crystal  symmetry  case  theory  remark  formation enthalpy [eV per atom]  observed
Si3As4  P31c  -  MACE-MPA-0 (machine-learned potential)  -  0.09  -
monoclinic InGa3AlP2As3  #8  -  PET-OMAD-S (machine-learned potential)  -  -0.33  -
monoclinic Pt4SSe7  #6  atomically thin sheet, 1-layer slab  r2SCAN+D3(BJ)  -  -0.35  -
2H-WTe2  P63/mmc  -  PET-OMat-S (machine-learned potential)  doubtful: it includes the strain energy of another functional's geometry  -0.07  WTe2 (Pmn21): formation enthalpy = -38 kJ/mol (single crystal, 298.15 K, fluorine combustion calorimetry)
rhombohedral Sn2GeSe6  #148  atomically thin sheet, 1-layer slab  LDA  doubtful: it includes the strain energy of another functional's geometry  -0.21  -
tetragonal TiZrCN  #99  -  revTPSS  doubtful: it includes the strain energy of another functional's geometry  -1.39  -
MoReS4  Cm  -  PBE  doubtful: it includes the strain energy of another functional's geometry  -0.63  -
rhombohedral ScAlO3 (scandium orthoaluminate)  #161  -  r2SCAN  doubtful: it includes the strain energy of another functional's geometry  -3.51  -
Hf2SSe2Te  P3m1  -  r2SCAN+D3(BJ)  -  -1.48  -
monoclinic IrSe2 (iridium(IV) selenide)  #12  -  r2SCAN+rVV10  doubtful: it includes the strain energy of another functional's geometry  -0.40  -
orthorhombic NiRh3Cu2Al2  #42  -  PET-OMat-S (machine-learned potential)  -  -0.31  -
CdTiBr5Cl  -  sheet  PET-OMat-S (machine-learned potential)  -  -1.26  -
Sn3S2Se4  Cm  sheet, 1 layer  optB86b-vdW  doubtful: it includes the strain energy of another functional's geometry  -0.34  -
HfGeO4  I41/a  -  revPBE  -  -2.46  -
tetragonal HfZrCrN3  #107  -  PBE  -  -1.26  -
trigonal CdZnTe2  #156  -  PET-OMAD-S+D3(BJ) (machine-learned potential)  -  -0.27  -
monoclinic MgMnS2  #8  -  WC  not the ground state; doubtful: it includes the strain energy of another functional's geometry  -0.87  -
rhombohedral SnSb2S2Te2  #160  -  r2SCAN  doubtful: it includes the strain energy of another functional's geometry  -0.20  -
rhombohedral Ga3Al2P3As2  #160  -  PET-OMat-S (machine-learned potential)  -  -0.45  -
rhombohedral SnBiInTe4  #160  -  r2SCAN  doubtful: it includes the strain energy of another functional's geometry  -0.30  -
tetragonal SrCuZnGe2  #119  -  PET-OMat-S (machine-learned potential)  -  -0.38  -
SnGe4Si  Imm2  -  AM05  doubtful: it includes the strain energy of another functional's geometry  0.06  -
orthorhombic Al3As2Sb  #44  -  revTPSS  doubtful: it includes the strain energy of another functional's geometry  -0.31  -
cubic BaSrZr2O6  #225  -  MACE-MPA-0 (machine-learned potential)  -  -3.36  -
hexagonal ScIn3C3  #187  -  r2SCAN  -  0.85  -
1T-tantalum(IV) sulfide  -  -  PBE+D3(BJ)  -  -1.17  TaS2 (phase not stated): formation enthalpy = -354 kJ/mol (298.15 K)
orthorhombic Sc3TaO7  #20  -  r2SCAN  doubtful: it includes the strain energy of another functional's geometry  -3.59  -
tetragonal YCd4SbO4  #123  -  MACE-MPA-0 (machine-learned potential)  -  -1.33  -
Sb2Te3  -  sheet  PET-MAD-S 1.6 (machine-learned potential)  -  -0.10  -
Zn4Te2SeS  P-42m  -  MACE-MPA-0 (machine-learned potential)  -  -0.59  -
CuPt-ordered InGaSb2  -  -  PBEsol  -  -0.08  -
monoclinic TaAsP  #8  -  LDA  doubtful: it includes the strain energy of another functional's geometry  -0.64  -